Simulation summary

According to PET-OMAD-S (machine-learned potential), monoclinic Hf4TeSe3 (space group #5) (-1.6% isotropic strain within the (010) plane) has an energy relative to the unstrained cell of 7.632 meV/atom and a mean in-plane stress, positive in tension of -3.877 GPa.
According to SevenNet-l3i5 (machine-learned potential), trigonal Hf3TiC2Se2 (space group #164) has a shear modulus (Hill average) of 80.61 GPa, a Young's modulus (Hill average) of 207.6 GPa, an elastic constant C11 of 269.1 GPa, an elastic constant C12 of 104.0 GPa, an elastic constant C13 of 113.4 GPa and an elastic constant C33 of 268.5 GPa.
At the DFT (r2SCAN) level, monoclinic Ba3Al2GeSi (space group #15) shows a density of states within about 0.4 eV of the Fermi level of 0.416 states/eV per atom and an energy relative to the Imm2 order of -0.225 meV/atom.
At the DD-PBE0 level, monoclinic C18H8N4O2 (space group #12) (uniaxially strained by +2% along [100], zero transverse strain) shows a calculated band gap of 3.80 eV.